DFT results

Task: estimate the r2SCANh result for rock-salt gallium nitride.
Answer: magnetic moment 0.0 μB/atom

Task: estimate the r2SCAN+rVV10 result for Rb5Pd2Cl9 (space group C2/m).
Answer: magnetic moment 0.0 μB/atom